{"formula": "isolated Ru adatom on Cu(111) with 25% Zr in the top layer", "xc": "r2SCAN+rVV10", "remark": "the adatom is metastable, as it's lower once it enters or rearranges the surface; the added element's arrangement is assumed", "energy change on swapping places with a surface atom [eV]": -1.447}